PtZn8 (I4/mmm, #139) by r2SCAN → optical dielectric constant (real part, 633 nm) -25, imaginary permittivity ε″ at 633 nm 22
TlHgPuCl6 (P-31c, #163) by r²SCAN+U → Hg–Cl nearest-neighbor distance 2.69 Å, Pu–Cl nearest-neighbor distance 2.74 Å, Tl–Cl nearest-neighbor distance 3.21 Å
Rb2HgSe2 (Ibam, #72) by r²SCAN+rVV10 → mean atoms-in-molecules (AIM) basin volume for Rb 30.5 Å3, mean atoms-in-molecules (AIM) basin volume for Hg 23.8 Å3, mean atoms-in-molecules (AIM) basin volume for Se 43.9 Å3
La2Pd4Pt3 (Fmmm, #69) by r2SCAN → ρ_calc 12.6 g/cm^3
PmGd2N3 (P-3m1) by r2SCAN (remark: 4f levels left out) → theoretical full band gap of the gapped spin channel 0.92 eV
C5H3CuIN3S (P2_1/c, #14) by r²SCAN+rVV10 → unsigned quadrupole coupling constant (QCC) of S 35.0 MHz, highest zero-field quadrupole resonance frequency of the S nuclei 17.6 MHz, main component Vzz of the EFG tensor at I 112 ×10²¹ V/m², electric field gradient asymmetry η at the iodine nucleus 0.13, unsigned quadrupole coupling constant (QCC) of I 1865 MHz, highest zero-field quadrupole resonance frequency of the I nuclei 558 MHz
CaPbBr4 (P2/m, #10) by r²SCAN+rVV10 → convex hull distance ΔE_hull 20 meV per atom, E_coh per atom 3.53 eV per atom, ρ_calc 4.66 g/cm^3, formation energy per atom including spin-orbit coupling -1.607 eV per atom
TlAg2PO4 (I222) by r2SCAN → formation energy per atom -1.4 eV per atom